Simulation summary

compound, space group, method, vibrational free energy (50 K) [meV/atom], vibrational free energy (100 K) [meV/atom], vibrational free energy (200 K) [meV/atom], vibrational free energy (298 K) [meV/atom], vibrational free energy (600 K) [meV/atom], vibrational free energy (1000 K) [meV/atom]
TiV2Se4, C2/m, r²SCAN, 32, 28, 11, -18, -148, -379
LaTiAsO2, "Cmcm, no. 63", r²SCAN, 47, 45, 32, 10, -97, -297
Li2(N2H4)(BH4)2, "P212121, no. 19", r²SCAN+rVV10, 213, 212, 207, 199, 152, 54
Sr3Bi2Te2S4, "R-3m, no. 166", r²SCAN+rVV10, 24, 18, -6, -42, -196, -459
B35 CoSn, -, r²SCAN, 29, 26, 6, -24, -160, -400
NdGa2Al2, "I4/mmm, no. 139", r²SCAN, 32, 28, 9, -21, -155, -392
K3ScP2, "Ibam, no. 72", r²SCAN+rVV10, 29, 24, 2, -31, -175, -425
α-AgGaO2, R-3m, r²SCAN, 60, 58, 47, 28, -67, -248
BaMg2P2, "P-3m1, no. 164", r²SCAN+rVV10, 38, 36, 21, -4, -123, -339
pyrite-type SiP2, Pa-3, r²SCAN, 58, 57, 50, 35, -50, -220
CsBeCl3, "C2/m, no. 12", r²SCAN+rVV10, 38, 32, 9, -24, -164, -409
Ca3YAs3, "P213, no. 198", r²SCAN, 28, 24, 4, -27, -165, -408
InPO4·H2O, "P-1, no. 2", r²SCAN, 136, 135, 128, 116, 49, -86
TlCuAsO4, "C2/c, no. 15", r²SCAN, 62, 58, 43, 19, -89, -287
LiZrNiGa, "F-43m, no. 216", r²SCAN, 44, 42, 28, 6, -105, -309
KAuSe2, P4/mbm, r²SCAN+rVV10, 22, 16, -10, -47, -206, -477